| crystal | symmetry | case | functional | remark | result |
|---|---|---|---|---|---|
| PdAgZn2 | P4/mmm | (110) surface, 4.0 Å film | vdW-DF2 | doubtful | electronic density of states near the Fermi level (within about 0.2 eV) 0.320 states/eV per atom |
| orthorhombic BCoNi2 | Cmcm | (110) slab, 10.3-Å-thick slab | HSE | - | electronic density of states near the Fermi level (within about 0.2 eV) 0.263 states/eV per atom; spin polarisation in the vicinity of the Fermi level -9.26 %; largest single-site spin moment (m_max) 2.131 μ_B |
| orthorhombic GeSeTe | Pmm2 | sheet, 5-layer-thick film | vdW-DF3-opt2 | - | electronic density of states near the Fermi level (within about 0.2 eV) 0.357 states/eV per atom |
| GeLaMg2Sn | - | (100) film, with a thickness of about 9 Å | HISS | - | electronic density of states near the Fermi level (within about 0.2 eV) 0.476 states/eV per atom |